{"formula": "orthorhombic ordered Hf0.875Ti0.125SnO4", "sg": "Fmmm, #69", "xc": "HSE06 with spin-orbit coupling", "Rashba contribution to the spin texture at the conduction band edge (HSE06) [%]": 0.00, "valley splitting at the valence band maximum (HSE06) [meV]": 0.000, "HSE06+SOC band gap indirectness (E_dir − E_g) [eV]": 0.00}